AuZn₅ (#189) was studied in BEEF-vdW, where its energy of formation equals -0.1 eV/atom. As₂CdCuP₂Sr₄ (#6) was studied in GGA-PBEsol, where its energy of formation equals -0.8 eV/atom. C₄GeHfTi₂ (#156) was studied in r2SCAN meta-GGA, where its energy of formation equals -0.2 eV/atom. Within HSE06 hybrid DFT, AlW₄ (#87) is found to have an energy of formation of 0.0 eV/atom. BrCaClCs₂I₂ (#71) was studied in DFT-LDA (remark: doubtful: it includes the strain energy of another functional's geometry), where its energy of formation equals -2.1 eV/atom. Hg₂Mg₃SSe₄ (#160) was studied in BEEF-vdW, where its energy of formation equals -0.8 eV/atom. AlB3P2Sb2 (Cmm2) was studied in RPA@r2SCAN, where its energy of formation equals 0.1 eV/atom. Within MS2, Nb₂Sb₃Si (#115) is found to have an energy of formation of -0.3 eV/atom. Cu₂MgSc (#123) was studied in PET-OMat-S (machine-learned potential), where its energy of formation equals -0.2 eV/atom. NbGe2 (Fddd) was studied in r2SCAN meta-GGA, where its energy of formation equals -0.3 eV/atom. In experiments on NbGe2 (hexagonal, P6222), the formation enthalpy is -87.1 kJ/mol (298 K, derived from disproportionation temperature and thermodynamic data). K4PdP2S8 (P-1) was studied in HSE06 hybrid DFT, where its energy of formation equals -1.0 eV/atom. CaO₈P₂Zr (#12) was studied in r2SCAN+D3(BJ), where its energy of formation equals -3.1 eV/atom. Al₃CuPd₂ (#123) was studied in r2SCAN meta-GGA, where its energy of formation equals -0.7 eV/atom. HfHgSe₂ (#166) was studied in r2SCAN meta-GGA, where its energy of formation equals -1.1 eV/atom. GaHf₃Zn₂ (#164) was studied in HSE06 hybrid DFT (remark: doubtful: it includes the strain energy of another functional's geometry), where its energy of formation equals -0.2 eV/atom. In₂LaMgZn (#107) was studied in WC, where its energy of formation equals -0.3 eV/atom.